formula & space group & method & result \\
\hline
Ni2Rh6Zn & C2/c & r2SCAN & μ_Ni 0.95 Bohr magnetons \\
NaBaNpCl6 & P-31c & r2SCAN+U & μ_Np 3.70 Bohr magnetons \\